DFT results

Crystal	Symmetry	System	Functional	Remark	Result
InGaZnO4	P2/m	vacancy of Ga next to a vacancy of O, with its cations ordered, in its lowest form at each charge	HSEsol	not checked against measurements	relaxation volume (charge state -1, electron reservoir at the VBM) 3.0 Å3; relaxation volume at charge -1, Fermi level at the bottom of the conduction band -0.7 Å3; change in formation energy per unit tensile biaxial strain in the (001) plane for charge state -1 with the Fermi level at the valence band maximum -178 meV/%; dE_f/dε (uniaxial stress ∥ [100], tensile ε > 0, q = -1, EF = E_VBM) -40 meV/%
beta-Ga2O3	-	B in an interstitial position, at the global minimum of its migration energy profile	r2SCAN	a rival form or path lies close; not checked against measurements	relaxation volume (charge state +3, electron reservoir at the VBM) 8.4 Å3; relaxation volume at charge +3, Fermi level at the bottom of the conduction band 30.0 Å3
zircon-type ZrSiO4	-	F atom occupying an O lattice site, ground-state configuration in each charge state	r2SCAN	not checked against measurements	relaxation volume (charge state +1, electron reservoir at the VBM) 1.1 Å3; relaxation volume at charge +1, Fermi level at the bottom of the conduction band 5.5 Å3; change in formation energy per unit tensile biaxial strain in the (001) plane for charge state +1 with the Fermi level at the valence band maximum -20 meV/%; strain derivative of the defect formation energy for uniaxial stress along [100] (tensile strain positive), charge state +1, EF at the VBM, minimum over defect orientations -37 meV/%; strain coefficient of the formation energy (tension positive) for uniaxial loading along [100] with free lateral relaxation, most positive over orientations, charge +1, Fermi level at EV 17 meV/%
HfO2	Pca21	interstitial Sn, in the lowest form on its migration path	PBEsol	a rival form or path lies close; not checked against measurements	relaxation volume in charge state 0 27.7 Å3
B2 RuAl	Pm-3m	Mn on Ru's site	RPBE	not checked against measurements	relaxation volume 1.0 Å3; local magnetic moment on the solute atom 3.1 μB; ΔM_tot (defective minus pristine cell) 2.6 μB; dE_f/dε for biaxial strain in the (001) plane, tension positive -12 meV/%; slope of defect formation energy vs. axial tensile strain, uniaxial stress in the [100] direction -4 meV/%
cubic In2O3	-	complex of a N atom occupying an O lattice site and a vacant In site, ground-state configuration in each charge state	HSE06	not checked against measurements	relaxation volume in charge state 0 3.2 Å3
Ag	Fm-3m, No. 225	Li_Ag at the (111) intrinsic stacking fault	r2SCAN (VASP)	-	ΔV_rel at a site remote from the fault plane -1.8 Å3
β-Si3N4	-	complex of a Si-on-N antisite defect and H in an interstitial position, ground-state configuration in each charge state	r2SCAN	not checked against measurements	relaxation volume in charge state 0 15.5 Å3; rate of change of formation energy with (001) in-plane biaxial tensile strain at charge 0 -351 meV/%; strain sensitivity of the defect formation energy under [100] uniaxial tensile stress, signed minimum over orientations (q = 0) -216 meV/%; maximum ∂E_form/∂ε over orientations, uniaxial tension along [100] with lateral relaxation, charge state 0 38 meV/%
Ru	P63/mmc, No. 194	Br–vacancy complex, Br at a site neighboring 12 Ru	r2SCAN	rough, from a coarse k-mesh	relaxation volume 5.6 Å3
wurtzite AlN	P63mc	Mg on Al's site next to a vacancy of N, in its lowest form at each charge	HSE06	not checked against measurements	relaxation volume (charge state +2, electron reservoir at the VBM) 11.2 Å3; relaxation volume at charge +2, Fermi level at the bottom of the conduction band 25.2 Å3; change in formation energy per unit tensile biaxial strain in the (001) plane for charge state +2 with the Fermi level at the valence band maximum -75 meV/%; strain derivative of the defect formation energy for uniaxial stress along [100] (tensile strain positive), charge state +2, EF at the VBM, minimum over defect orientations -43 meV/%; strain coefficient of the formation energy (tension positive) for uniaxial loading along [100] with free lateral relaxation, most positive over orientations, charge +2, Fermi level at EV -18 meV/%
sinoite (Si2N2O)	-	Sb atom occupying a Si lattice site, ground-state configuration in each charge state	HSE06	not checked against measurements	relaxation volume in charge state 0 11.0 Å3
rocksalt TiN	Fm-3m, No. 225	W atom occupying a Ti lattice site	PBEsol	not checked against measurements	relaxation volume 1.2 Å3; dE_f/dε for biaxial strain in the (001) plane, tension positive -36 meV/%; slope of defect formation energy vs. axial tensile strain, uniaxial stress in the [100] direction -15 meV/%